First-principles data

Compound	Space group	System	Method	Remark	Result
CaMnIrP<sub>2</sub>	I-4m2	-	AM05	doubtful: it includes the strain energy of another functional's geometry	formation energy -0.88 eV/atom
Bi<sub>4</sub>Te<sub>3</sub>SSe<sub>2</sub>	Pm	-3% axial strain along [001] at fixed cross-section	PBEsol+D3(BJ)	-	theoretical smallest direct gap 0.482 eV
Ge<sub>5</sub>SiN<sub>8</sub>	Pm	ε<sub>biax</sub> = +2% in the (100) plane	PET-OMAD-S (machine-learned potential)	-	volume 12.3 Å³/atom
scheelite-type KTcO<sub>4</sub>	-	3 GPa	MACE-MPA-0 (machine-learned potential)	-	lowest optical phonon at the zone centre (negative if imaginary) 81.01 cm⁻¹
NiC	Fm-3m	-	AM05	-	volume 8.1 Å³/atom
Ga<sub>8</sub>Se<sub>7</sub>S	P3m1	ε<sub>biax</sub> = -3.6% in the (0001) plane	HSE06@PBE	-	theoretical band gap 2.05 eV
Sr2ZrTiO6	P4/mmm	at 5 GPa	PBE	-	volume 13.0 Å³/atom
HfPtSe<sub>4</sub>	P2/m	-	r²SCAN	-	theoretical smallest direct gap 0.680 eV
SnGeSSe3	-	sheet	HSE06	doubtful	electron affinity 5.37 eV
Ta<sub>3</sub>SbN<sub>4</sub>O<sub>4</sub>	Cm	-	rSCAN	-	formation energy -1.74 eV/atom
AlB3As4	C2/m	-	rVV10	-	density 3.946 g/cm³; mean distance to the nearest neighbour 2.031 Å; lattice constant a 12.02 Å; lattice constant b 6.967 Å; lattice constant c 9.276 Å; β of the conventional cell 128.9 °
hcp Fe	-	+1.5% uniaxial deformation along [11-20]	EAM (force field)	-	lowest optical phonon at the zone centre (negative if imaginary) 75.13 cm⁻¹
TaMoS<sub>3</sub>Se	P3m1	+1.6% biaxial strain in (0001), no Poisson relaxation	rev-vdW-DF2	-	density of states within about 0.2 eV of the Fermi level 0.428 states/eV per atom; energy relative to the unstrained cell 7.124 meV/atom; mean in-plane stress, positive in tension 3.787 GPa
AgCu<sub>2</sub>AuSn<sub>2</sub>	I4mm	-	PET-OMat-S (machine-learned potential)	-	volume 18.7 Å³/atom
AlN	-	two-dimensional (2D) nanosheet, both in-plane lattice constants changed by -1.6%	rev-vdW-DF2	without LO-TO splitting	highest zone-center phonon frequency 928 cm-1
PbSi<sub>2</sub>Ge<sub>3</sub>	P3m1	-	LAK	-	volume 25.7 Å³/atom